{"compound": "Re diffusion along the coincidence interface of Rh(111) with Al-terminated α-Al2O3(0001)", "system": "commensurate 3:1 interface supercell, rotated 30°, Al2O3 strained -2.2%/-2.2%", "method": "RPBE", "remark": "the same calculation in r2SCAN missed its lab check; an idealized interface; the cell's two interfaces act on each other across the thin layer", "E(substitutional Re) − E(most stable Re state there) [eV]": 0.00, "relative energy of the substitutional Re–vacancy pair on Rh sites, referenced to the most stable Re state there [eV]": 0.56}